Compound  Theory  Remark  Result
a single Zr adatom on bare RuAl(110)  RPBE  the same calculation in r2SCAN+rVV10 missed its lab check on barriers  activation energy for adatom hopping along the easiest direction 1.097 eV; adatom migration barrier for hopping in the second most favorable direction 1.125 eV
a single Mn adatom on monolayer WS2 under 1.5% of biaxial tension  rev-vdW-DF2  the same calculation in r2SCAN+rVV10 missed its lab check on barriers; a closer site of lower spin may have been missed; functionals disagree on its spin  activation energy for adatom hopping along the easiest direction 0.201 eV
single oxygen adatom supported on monolayer HfS₂ in the 1T phase  r2SCAN+rVV10  this method missed its lab check on barriers; the adatom is metastable, as it's lower once it enters or rearranges the surface; it may sink or react before it hops  activation energy for adatom hopping along the easiest direction 1.544 eV
Ti adatom on Al(100)  RPBE  the same calculation in r2SCAN+rVV10 missed its lab check on barriers; functionals disagree on its spin  activation energy for adatom hopping along the easiest direction 0.788 eV; barrier for replacement of a surface-layer atom by the adatom (exchange process) 0.176 eV
a single Ga adatom on Pt(111)  RPBE  the same calculation in r2SCAN+rVV10 missed its lab check on barriers  activation energy for adatom hopping along the easiest direction 0.134 eV
single Mo adatom on W-substituted Cu(100) (W in 1/4 of the top layer)  RPBE  not checked against measurements; a lower site may have been missed; the adatom is metastable, as it's lower once it enters or rearranges the surface; it may sink or react before it hops; the adatom is partly embedded, or the surface buckles under it; probably depends on the cell's size; the added element's arrangement is assumed  activation energy for adatom hopping along the easiest direction 0.493 eV
isolated Zn adatom on clean β-Mo₂N(001)  rev-vdW-DF2  the same calculation in r2SCAN+rVV10 missed its lab check on barriers  activation energy for adatom hopping along the easiest direction 0.640 eV; adatom migration barrier for hopping in the second most favorable direction 0.688 eV
lone Ag ad-atom directly on InP(110), with no layer in between  HSE06//r2SCAN+rVV10  the same calculation in r2SCAN+rVV10 missed its lab check on barriers  activation energy for adatom hopping along the easiest direction 0.278 eV; adatom migration barrier for hopping in the second most favorable direction 0.717 eV
Na adatom on Au(100)  PBEsol  the same calculation in r2SCAN+rVV10 missed its lab check on barriers  activation energy for adatom hopping along the easiest direction 0.191 eV; barrier for replacement of a surface-layer atom by the adatom (exchange process) 0.809 eV
one adsorbed tin atom on a dimerized Si(100)-(2×1) surface whose dimer atoms each carry a single chlorine atom  HSE06//r2SCAN+rVV10  the same calculation in r2SCAN+rVV10 missed its lab check on barriers; the adatom is metastable, as it's lower once it enters or rearranges the surface; may depend on the cell and k-mesh  activation energy for adatom hopping along the easiest direction 0.683 eV; adatom migration barrier for hopping in the second most favorable direction 0.752 eV
single Mn adatom on the uncovered wurtzite ZnO(101̄0) surface  rev-vdW-DF2  the same calculation in r2SCAN+rVV10 missed its lab check on barriers; the adatom is metastable, as it's lower once it enters or rearranges the surface  activation energy for adatom hopping along the easiest direction 0.263 eV; adatom migration barrier for hopping in the second most favorable direction 1.565 eV
a single Hf adatom on Ir(111)  r2SCAN+rVV10  this method missed its lab check on barriers  activation energy for adatom hopping along the easiest direction 0.458 eV
Ni adatom on Ru(101̄0)  PBEsol  the same calculation in r2SCAN+rVV10 missed its lab check on barriers  activation energy for adatom hopping along the easiest direction 0.376 eV; adatom migration barrier for hopping in the second most favorable direction 1.091 eV
lone Pt atom adsorbed on Mo(110) with both in-plane lattice constants expanded by 1.5%  r2SCAN+rVV10  not checked against measurements  activation energy for adatom hopping along the easiest direction 0.570 eV
a single Co adatom on Rh(111) with a quarter monolayer of Cl  r2SCAN+rVV10  not checked against measurements; the search for paths was incomplete; the slab's magnetism may be an artefact; the added element's arrangement is assumed  activation energy for adatom hopping along the easiest direction 0.342 eV
lone Zn ad-atom directly on NiAl(110), with no layer in between  rev-vdW-DF2  the same calculation in r2SCAN+rVV10 missed its lab check on barriers  activation energy for adatom hopping along the easiest direction 0.263 eV; adatom migration barrier for hopping in the second most favorable direction 0.439 eV
a single Hf adatom on monolayer MoTe2  PBEsol  the same calculation in r2SCAN+rVV10 missed its lab check on barriers; a closer site of lower spin may have been missed; the adatom is metastable, as it's lower once it enters or rearranges the surface  activation energy for adatom hopping along the easiest direction 0.676 eV
isolated Cu atom adsorbed on 1L-WSe₂ at +3% biaxial strain  rev-vdW-DF2  the same calculation in r2SCAN+rVV10 missed its lab check on barriers  activation energy for adatom hopping along the easiest direction 0.180 eV
a single Au adatom on TiN(111), with a full layer of F in the places of the next N  rev-vdW-DF2  the same calculation in r2SCAN+rVV10 missed its lab check on barriers; the adatom is metastable, as it's lower once it enters or rearranges the surface; an idealized termination  activation energy for adatom hopping along the easiest direction 0.212 eV